1. Ni$_3$Al (No. 221), random vacancies on the Ni sublattice, defect concentration 4% on the Ni sublattice, 2.9 per 100 sites overall, FM starting configuration, frozen lattice, orientationally averaged: r2SCAN + Kubo-Greenwood on PBEsol geometries (remark: the extrapolation to zero broadening is over 20% unsure; spin-orbit coupling, which is left out, would probably raise it; any ferromagnetism of this host is weak, and may not be real; this functional tends to overestimate metals' moments) residual resistivity of one spin channel alone (spin parallel to the starting moments) 32 μΩ cm, residual resistivity of one spin channel alone (spin antiparallel to the starting moments) 75 μΩ cm